DFT results

r²SCAN run on SrAg₆Zn₂ (P4/mmm, No. 123) finished: volume per atom = 19.4 Å3/atom
r2SCAN+U shifted to the HSE06 gap run on CoTiF₆ (R3̄, No. 148) finished: absorption threshold for vertical transitions at α = 1 μm⁻¹ = 3.96 eV, calculated E_onset − Eg = 0.02 eV, absorption threshold for vertical transitions at α = 10 μm⁻¹ = 4.01 eV, α_dir(589 nm) = 0.00 per μm, ideal PCE at 0.5 μm absorber thickness (direct transitions only) = 0.0 %